## AlCl3 adsorbed on Al-terminated Al3Ti(110) precovered with 15.0 F per nm², surface cell area 1.4 nm²
r2SCAN+rVV10//rev-vdW-DF2 results
remark: the same calculation in rev-vdW-DF2 missed its lab check on clean surfaces; the surface itself rearranges; the layer rearranges into a lower form than its reference; an adsorbed state may be short-lived; may include a further rebuilding of the surface
surface binding energy of the adsorbate, E_b (negative if bound): -1.24 eV

## NiI2 adsorbed on Ni/Si-terminated NiSi(010) (axes b < a < c)
RPBE//rev-vdW-DF2 results
remark: the same calculation in rev-vdW-DF2 missed its lab check
surface binding energy of the adsorbate, E_b (negative if bound): -3.00 eV
formation energy E_f with respect to solid nickel and gaseous HI and H2: -2.60 eV

## Ru(EtCp)2 on bare Mo(110), molecular adsorption, coverage 0.89 nm⁻²
rev-vdW-DF2 results
remark: the same calculation in r2SCAN+rVV10 missed its lab check; partly dissociated, with a bond stretched by over 18%
adsorption energy, negative when adsorption is favourable: -3.58 eV

## iPrOH adsorbed on amorphous HfO2 with 6.7 F per nm², molecular adsorption, coverage 0.84 nm⁻²
RPBE-D3//r2SCAN+rVV10 results
remark: not checked against measurements; one small patch, and a learned potential made the glass; the surface is metastable, as it has a lower form; a bond of the surface opens
adsorption energy, negative when adsorption is favourable: -1.36 eV

## C2H6 adsorbed on fluorinated bixbyite In2O3(111) with 3.4 bridging F per nm², molecular adsorption, coverage 0.56 nm⁻²
rev-vdW-DF2//r2SCAN+rVV10 results
remark: not checked against measurements
adsorption energy, negative when adsorption is favourable: -0.32 eV

## H2O(ads) on Ru(0001) precovered with cyclopentadienyl (Cp) groups at 1.9 per nm², surface cell area 1.59 nm²
rev-vdW-DF2 results
remark: this method missed its lab check on clean surfaces
surface binding energy of the adsorbate, E_b (negative if bound): -0.51 eV

## ScI3/Al3Sc(111) adsorption system (Al/Sc-terminated, 16.4 Al/nm² preadsorbed), surface cell area 1.16 nm²
rev-vdW-DF2 results
remark: this method missed its lab check on clean surfaces; the surface itself rearranges
surface binding energy of the adsorbate, E_b (negative if bound): -3.23 eV
change in adsorption energy relative to the clean surface (positive = weaker binding): 0.37 eV

## SiHCl3 adsorbed on bare wurtzite-phase ZnO(10-10), molecular adsorption, coverage 0.75 nm⁻²
HSE06-D3//r2SCAN+rVV10 results
remark: not checked against measurements; at best metastable, as a reacted form is lower in r2SCAN+rVV10
adsorption energy, negative when adsorption is favourable: -2.19 eV

## MoO2 adsorbed on Si-terminated Mo3Si(110) precovered with 11.8 O per nm², surface cell area 1.35 nm²
RPBE//rev-vdW-DF2 results
remark: the same calculation in rev-vdW-DF2 missed its lab check on clean surfaces; the surface itself rearranges; the layer rearranges into a higher form than its reference, and a lower one may exist; the layer has a lower arrangement that the search missed
surface binding energy of the adsorbate, E_b (negative if bound): -3.71 eV
change in adsorption energy relative to the clean surface (positive = weaker binding): 0.96 eV

## CO on GaN(0001) carrying Cl at a 3:4 ratio to the top Ga atoms, molecular adsorption, coverage 0.95 nm⁻²
ωB97M-V//r2SCAN+rVV10 results
remark: not checked against measurements; distant slab atoms move, so it may depend on the cell's size; the slab has an unscreened polarization field
adsorption energy, negative when adsorption is favourable: -0.15 eV

## RhF6 on Rh(111) with 9.9 preadsorbed O atoms per nm², surface cell area 1.01 nm²
RPBE//rev-vdW-DF2 results
remark: the same calculation in rev-vdW-DF2 missed its lab check on clean surfaces; the layer rearranges into a higher form than its reference, and a lower one may exist; the search may have missed a lower arrangement of the layer
surface binding energy of the adsorbate, E_b (negative if bound): -1.13 eV
change in adsorption energy relative to the clean surface (positive = weaker binding): 1.93 eV

## SiMe3(NMe2) adsorbed on InP(100)-(2×2), ending in P dimers with one H each, coverage 0.72 per nm², intact
HSE06-D3//r2SCAN+rVV10 results
remark: not checked against measurements
adsorption energy, negative when adsorption is favourable: -0.84 eV

## adsorbed CH3F on the Al-terminated ZrAl3(110) slab in the D0₂₃ structure
RPBE//rev-vdW-DF2 results
remark: the same calculation in rev-vdW-DF2 missed its lab check
surface binding energy of the adsorbate, E_b (negative if bound): 0.04 eV
formation energy (gas-phase references: CH4, HF, H2): 1.25 eV

## SiH2I2 adsorbate on 4H-SiC(0001) with a complete Si–H termination layer, molecular adsorption, coverage 1.02 nm⁻²
r2SCAN+rVV10 results
remark: not checked against measurements
adsorption energy, negative when adsorption is favourable: -0.31 eV

## WF6 adsorbed on AlN(10-10), with one OH on each top Al and one H on each top N, coverage 1.08 per nm², intact
HSE06-D3//r2SCAN+rVV10 results
remark: not checked against measurements; partly dissociated, with a bond stretched by over 18%; the surface is metastable, as it has a lower form; at best metastable, as a reacted form is lower in r2SCAN+rVV10; a bond of the surface opens
adsorption energy, negative when adsorption is favourable: -1.32 eV

## HCOOH adsorbed on Pt(111)
RPBE//rev-vdW-DF2 results
remark: the same calculation in rev-vdW-DF2 missed its lab check
surface binding energy of the adsorbate, E_b (negative if bound): 0.04 eV
formation energy (gas-phase references: H2O, CH4, H2): 2.17 eV

## SiH4 adsorbed on Ru/Si-terminated CsCl-type RuSi(110) precovered with 2.1 tmm per nm², 0.97 nm² cell, tmm: trimethylenemethane
rev-vdW-DF2 results
remark: this method missed its lab check on clean surfaces; it may split as it lands
surface binding energy of the adsorbate, E_b (negative if bound): -1.61 eV

## Al(CH3)3 adsorbed on Al/Co-terminated CoAl(110) precovered with 3.3 PF3 per nm², 0.91 nm² cell
rev-vdW-DF2 results
remark: this method missed its lab check on clean surfaces; it may split as it lands
surface binding energy of the adsorbate, E_b (negative if bound): -0.89 eV

## HBr adsorbed on α-quartz SiO2(10-10) with 7.6 vicinal silanols per nm², molecular adsorption, coverage 0.76 nm⁻²
r2SCAN+rVV10 results
remark: this method missed its lab check
adsorption energy, negative when adsorption is favourable: -0.36 eV

## CH4 on β-Si3N4(0001) terminated by 6.0 Si-H plus 6.0 NH per nm², molecular adsorption, coverage 0.67 nm⁻²
rev-vdW-DF2//r2SCAN+rVV10 results
remark: not checked against measurements
adsorption energy, negative when adsorption is favourable: -0.15 eV

## Ti(NMe2)4 adsorbed on bare GaAs(110), molecular adsorption, coverage 0.74 nm⁻²
rev-vdW-DF2//r2SCAN+rVV10 results
remark: the same calculation in r2SCAN+rVV10 missed its lab check
adsorption energy, negative when adsorption is favourable: -1.04 eV

## H2O(ads) on Ir(111) precovered with cyclopentadienyl (Cp) groups at 1.9 per nm², surface cell area 1.61 nm²
rev-vdW-DF2 results
remark: this method missed its lab check on clean surfaces; the layer rearranges into a lower form than its reference
surface binding energy of the adsorbate, E_b (negative if bound): -0.40 eV

## SiH3[N(CH3)2] adsorbed on clean IrO2(110), molecular adsorption, coverage 0.83 nm⁻²
vdW-DF2 results
remark: the same calculation in r2SCAN+rVV10 missed its lab check; partly dissociated, with a bond stretched by over 18%; the thin slab distorts; at best metastable, as a reacted form is lower in r2SCAN+rVV10
adsorption energy, negative when adsorption is favourable: -2.14 eV

## acetic acid adsorbed on bare GaP(110), coverage 0.80 per nm², intact
r2SCAN+rVV10 results
remark: this method missed its lab check
adsorption energy, negative when adsorption is favourable: -1.20 eV

## W(CO)6 adsorbed on the bare (100) facet of Cu, molecular adsorption, coverage 0.99 nm⁻²
rev-vdW-DF2 results
remark: the same calculation in r2SCAN+rVV10 missed its lab check; at best metastable, as a reacted form is lower in r2SCAN+rVV10
adsorption energy, negative when adsorption is favourable: -0.32 eV

## SiH2Cl2 adsorbed on Si-terminated C54-TiSi2(111) precovered with 15.4 F per nm², 1.36 nm² cell
r2SCAN+rVV10//rev-vdW-DF2 results
remark: the same calculation in rev-vdW-DF2 missed its lab check on clean surfaces; the surface itself rearranges; the layer rearranges into a lower form than its reference; may include a further rebuilding of the surface
surface binding energy of the adsorbate, E_b (negative if bound): -0.39 eV

## Al(N(CH3)2)3 adsorbed on Al-terminated RuAl(100) precovered with 5.0 Cl per nm², surface cell area 1.61 nm²
r2SCAN+rVV10//rev-vdW-DF2 results
remark: the same calculation in rev-vdW-DF2 missed its lab check on clean surfaces
surface binding energy of the adsorbate, E_b (negative if bound): -3.81 eV

## IrF6 adsorbed on Si-terminated IrSi(011) (b < a < c) precovered with 7.6 I nm⁻², surface cell area 1.57 nm²
RPBE//rev-vdW-DF2 results
remark: the same calculation in rev-vdW-DF2 missed its lab check on clean surfaces; the layer rearranges into a higher form than its reference, and a lower one may exist
surface binding energy of the adsorbate, E_b (negative if bound): -0.46 eV

## adsorbed TaBr5 on the aluminum-terminated (110) surface of Al3Ta already bearing 3.6 CH3CH(CH2)CH3 per square nanometer, surface cell area 1.4 nm²
RPBE//rev-vdW-DF2 results
remark: the same calculation in rev-vdW-DF2 missed its lab check on clean surfaces
surface binding energy of the adsorbate, E_b (negative if bound): 1.15 eV